Calculated properties

## In2TeCl [Pmmn, no. 59]
r2SCAN+rVV10 results
plasma frequency: 3.34 eV
rms Fermi velocity: 7.45 ×10⁵ m/s
resistivity times mean free path: 35.1 ×10⁻¹⁶ Ω m²
lowest plasma frequency: 1.56 eV
highest plasma frequency: 5.26 eV
resistivity times mean free path along best axis: 15.3 ×10⁻¹⁶ Ω m²

## KAgZrS3 [P2_1/m, no. 11]
r2SCAN meta-GGA results
nearest neighbours (Ag–S): 2.47 Å
nearest neighbours (Zr–S): 2.53 Å
nearest neighbours (K–S): 3.20 Å

## RuAs3 [P-1, no. 2]
r2SCAN meta-GGA results
theoretical band gap: 0.73 eV

## TlInGa2Cl8 [P-3, no. 147]
HSE06 hybrid DFT results
theoretical band gap: 4.60 eV